Computed values

WTe2, sheet / DFT-PBE / theoretical band gap 1.08 eV